Computed values

Within r2SCAN-L, Lu2RuNi3 [R-3m] is found to have a DOS within ~0.2 eV of EF of 0.945 states/eV per atom.

Within LDA+SOC, MnTlAl2 [I4/mmm, No. 139] (remark: not the ground state) is found to have a DOS within ~0.2 eV of EF of 0.576 states/eV per atom, a largest local magnetic moment (spin contribution) of 2.770 μ_B and a largest orbital moment magnitude on any atom of 0.066 μ_B.

Within HISS, PtRuCuAl [P4_2/mmc, No. 131] is found to have a DOS within ~0.2 eV of EF of 0.214 states/eV per atom, a spin polarisation near the Fermi level of -52.48 % and a largest local magnetic moment (spin contribution) of 1.325 μ_B.

Within HSE12s, PdAuZn [I4mm] (+2.25% biaxial strain in the (001) plane, other dimensions held) (remark: doubtful: it relaxed to a cell whose proportions differ from the given one's by over 8%) is found to have a DOS within ~0.2 eV of EF of 0.285 states/eV per atom, a ⟨vF⟩ of 10.14 10⁵ m/s, a strain energy of 12.25 meV per atom and an average in-plane normal stress (+ tensile, − compressive) of 5.371 GPa.

Within GGA-PBEsol, TaNb2HfN4 [Pmm2, No. 25] is found to have a DOS within ~0.2 eV of EF of 0.383 states/eV per atom, a polycrystalline shear modulus in the Voigt-Reuss-Hill approximation of 208.5 GPa, an E_VRH of 513.6 GPa, a polycrystalline Poisson's ratio ν (Hill average) of 0.231, a speed of sound (longitudinal, polycrystalline) of 7.213 km s⁻¹ and a S-wave velocity of the polycrystalline material of 4.264 km s⁻¹.

Zr2HfGa5 [I4mm, No. 107] was studied in GGA-PBEsol, where its DOS within ~0.2 eV of EF equals 0.444 states/eV per atom.

Within HISS, CrSn4 [Im-3m, No. 229] is found to have a DOS within ~0.2 eV of EF of 0.368 states/eV per atom, a spin polarisation near the Fermi level of 36.14 % and a largest local magnetic moment (spin contribution) of 3.741 μ_B.

Al2CTe [P-4m2, No. 115] was studied in GGA-PBEsol, where its DOS within ~0.2 eV of EF equals 0.199 states/eV per atom, its ⟨vF⟩ equals 4.467 10⁵ m/s, its polycrystalline shear modulus in the Voigt-Reuss-Hill approximation equals 39.09 GPa, its E_VRH equals 102.8 GPa, its elastic modulus C11 equals 147.8 GPa and its elastic modulus C12 equals 63.83 GPa.

BaPdGe3 [I4mm, No. 107] was studied in MS2, where its DOS within ~0.2 eV of EF equals 0.371 states/eV per atom.

Nb2InC [R-3m, No. 166] was studied in TM, where its DOS within ~0.2 eV of EF equals 0.472 states/eV per atom and its ⟨vF⟩ equals 4.485 10⁵ m/s.

BaVO2H [P4/mmm] was studied in SOGGA, where its DOS within ~0.2 eV of EF equals 0.390 states/eV per atom, its spin polarisation near the Fermi level equals 52.71 % and its largest local magnetic moment (spin contribution) equals 1.635 μ_B.

Y2NiSi [Amm2, No. 38] was studied in GGA-PBEsol, where its DOS within ~0.2 eV of EF equals 0.853 states/eV per atom, its ⟨vF⟩ equals 2.263 10⁵ m/s, its polycrystalline shear modulus in the Voigt-Reuss-Hill approximation equals 36.06 GPa, its E_VRH equals 94.39 GPa, its polycrystalline Poisson's ratio ν (Hill average) equals 0.309 and its speed of sound (longitudinal, polycrystalline) equals 4.946 km s⁻¹.

Within HSE06, BaZn [Pm-3m, No. 221] is found to have a DOS within ~0.2 eV of EF of 0.710 states/eV per atom and a ⟨vF⟩ of 6.330 10⁵ m/s.

Within GGA-PBEsol, AuAg [P-6m2] is found to have a DOS within ~0.2 eV of EF of 0.295 states/eV per atom, a ⟨vF⟩ of 12.43 10⁵ m/s, a polycrystalline shear modulus in the Voigt-Reuss-Hill approximation of 34.37 GPa, an E_VRH of 95.55 GPa, an elastic modulus C11 of 195.1 GPa and an elastic modulus C12 of 136.6 GPa.

Within r²SCAN, Hf2NiGa3 [R-3m, No. 166] is found to have a DOS within ~0.2 eV of EF of 0.670 states/eV per atom.

Within LDA, alpha-Sr2CrO4 [I4/mmm] is found to have a DOS within ~0.2 eV of EF of 0.373 states/eV per atom, a spin polarisation near the Fermi level of 87.34 % and a largest local magnetic moment (spin contribution) of 1.563 μ_B.

Within HSE12, HfAuZn2 [F-43m, No. 216] (on the lattice of HfPdZn2) is found to have a DOS within ~0.2 eV of EF of 0.261 states/eV per atom and a ⟨vF⟩ of 8.869 10⁵ m/s.

TiTaHfAl5 [P4/mmm, No. 123] was studied in r²SCAN, where its DOS within ~0.2 eV of EF equals 0.385 states/eV per atom.

Within HSE06, Ti2MoAl [Fm-3m] is found to have a DOS within ~0.2 eV of EF of 0.489 states/eV per atom and a ⟨vF⟩ of 4.277 10⁵ m/s.

Ta4Al [I4/m] was studied in PBEsol+SOC, where its DOS within ~0.2 eV of EF equals 0.996 states/eV per atom.

Within WC, Pt7Cu [Fm-3m, No. 225] (remark: doubtful) is found to have a DOS within ~0.2 eV of EF of 1.273 states/eV per atom.

Zr2P2O [C2/m, No. 12] (-3% biaxial strain in the (100) plane, other dimensions held) was studied in SG4, where its DOS within ~0.2 eV of EF equals 0.203 states/eV per atom, its strain energy equals 28.05 meV per atom and its average in-plane normal stress (+ tensile, − compressive) equals -8.588 GPa.

Within LDA, Nb2AuB2 [Cmmm, No. 65] is found to have a DOS within ~0.2 eV of EF of 0.374 states/eV per atom.

Within r2SCAN+D3(BJ), BaSrGa4 [F-43m, No. 216] is found to have a DOS within ~0.2 eV of EF of 0.517 states/eV per atom.